Calculated properties

Pb2Mo(PO4)(P2O7) [P2_1/c] by r²SCAN+U shifted to the HSE06 gap → E_onset (direct absorption, α = 1/μm) 4.09 eV, calculated absorption edge offset above Eg 0.12 eV, E_onset (direct absorption, α = 10/μm) 5.36 eV, direct optical absorption coefficient α at λ = 589 nm 0.00 per μm, limiting efficiency of a 0.5-micrometre-thick solar cell based on the direct absorption spectrum 0.0 %
CsC2N7O6 [P-1] by r²SCAN shifted to the HSE06 gap → E_onset (direct absorption, α = 1/μm) 3.97 eV, calculated absorption edge offset above Eg 0.10 eV, E_onset (direct absorption, α = 10/μm) 4.28 eV, direct optical absorption coefficient α at λ = 589 nm 0.00 per μm, limiting efficiency of a 0.5-micrometre-thick solar cell based on the direct absorption spectrum 0.1 %